Compound & Case & Theory & Remark & Result \\
\hline
low-cristobalite SiO$_2$(101) carrying 4.9 single (Q³) SiOH groups per 100 Å² & reaction O-AlMe(OiPr)* + H2O → O-AlMe(OH)* + iPrOH (co-reactant's ligand exchange; following O-H* + AlMe2(OiPr) → O-AlMe(OiPr)* + CH4; the grafted Al is bonded to one O and one OH of the surface), in-plane supercell area of 1.63 nm² & transition-state theory on HSE06-D3(BJ)//r2SCAN+rVV10 with a CCSD(T) cluster correction & r2SCAN+rVV10 missed its lab check on barriers; the products lie above the transition state & log10 of the rate constant of crossing the barrier in s⁻¹ (from the adsorbed state, 100 °C) 7.6; log10 of the rate constant of crossing the barrier in s⁻¹ (from the adsorbed state, 200 °C) 8.5; log10 of the rate constant of crossing the barrier in s⁻¹ (from the adsorbed state, 300 °C) 9.1; log10 of the rate constant of crossing the barrier in s⁻¹ (from the adsorbed state, 400 °C) 9.4 \\
otherwise bare Ge(001)-(2×1) & reaction SnH2* → Sn* + H2(g) (elimination from an adsorbed fragment; the group's H leaves with one of its own H atoms) bridging neighbouring atoms of two dimers in one row (Ge and Ge), A = 2.56 nm² per surface cell & transition-state theory on rev-vdW-DF2//r2SCAN+rVV10 & not checked against measurements; a state with two lone dangling bonds may have a lower, spin-polarized form; the surface rearranged as it relaxed & log10 of the rate constant of crossing the barrier in s⁻¹ (300 °C) 7.0; log10 of the rate constant of crossing the barrier in s⁻¹ (400 °C) 7.9; log10 of the rate constant of crossing the barrier in s⁻¹ (500 °C) 8.6 \\
hydroxylated α-phase Al$_2$O$_3$(0001) at 15.3 bridging OH per nm² & reaction O-H* + Ta(NtBu)(NMe2)3 → O-Ta(NtBu)(NMe2)2* + HNMe2 (first ligand exchange), in-plane supercell area of 1.37 nm² & transition-state theory on HSE06-D3(BJ)//r2SCAN+rVV10 & r2SCAN+rVV10 missed its lab check on barriers; a lower path may exist & log10 of the rate constant of crossing the barrier in s⁻¹ (from the adsorbed state, 100 °C) 2.4; log10 of the rate constant of crossing the barrier in s⁻¹ (from the adsorbed state, 200 °C) 4.4; log10 of the rate constant of crossing the barrier in s⁻¹ (from the adsorbed state, 300 °C) 5.7; log10 of the rate constant of crossing the barrier in s⁻¹ (from the adsorbed state, 400 °C) 6.6 \\
Si(110) surface with its remaining dangling bonds terminated by H & reaction CH3* + H* → CH4(g) (recombinative desorption) at two top atoms that face each other across a trough (Si-CH3 and Si-H), A = 1.25 nm² per surface cell & transition-state theory on HSE06-D3(BJ)//r2SCAN+rVV10 with a CCSD(T) cluster correction & r2SCAN+rVV10 missed its lab check on barriers & log10 of the rate constant of crossing the barrier in s⁻¹ (from the start of the path, 400 °C) -10.9; log10 of the rate constant of crossing the barrier in s⁻¹ (from the start of the path, 600 °C) -5.3; log10 of the rate constant of crossing the barrier in s⁻¹ (from the start of the path, 800 °C) -1.8; log10 of the rate constant of crossing the barrier in s⁻¹ (from the start of the path, 1000 °C) 0.6 \\
(0001)-oriented β-Si$_3$N$_4$ capped with Cl and NH at respective areal densities of 6.0 and 6.0 per nm² & etch step (*N)2(*NH)SiCl + HF(g) + HF(g) → (*N)2SiClF + *NH2 + HF(g) (HF breaking the Si-N back bond (to *NH), with a second HF as the proton's relay), simulation cell of 1.50 nm² & transition-state theory on r2SCAN+rVV10 & this method missed its lab check on barriers; a higher saddle may lie on the way; the path runs on past a lower adduct; the products lie above the transition state & log10 of the rate constant of crossing the barrier in s⁻¹ (from the adsorbed state, 25 °C) -16.7; log10 of the rate constant of crossing the barrier in s⁻¹ (from the adsorbed state, 250 °C) -4.5; log10 of the rate constant of crossing the barrier in s⁻¹ (from the adsorbed state, 600 °C) 1.9 \\
bare monoclinic HfO2(-111) & reaction GaEt3 → GaEt2* + Et* (dissociative adsorption), 1.31 nm² cell & transition-state theory on HSE06-D3(BJ)//r2SCAN+rVV10 & r2SCAN+rVV10 missed its lab check on barriers; a lower path may exist & log10 of the rate constant of crossing the barrier in s⁻¹ (from the adsorbed state, 100 °C) 6.4; log10 of the rate constant of crossing the barrier in s⁻¹ (from the adsorbed state, 200 °C) 7.8; log10 of the rate constant of crossing the barrier in s⁻¹ (from the adsorbed state, 300 °C) 8.8; log10 of the rate constant of crossing the barrier in s⁻¹ (from the adsorbed state, 400 °C) 9.4 \\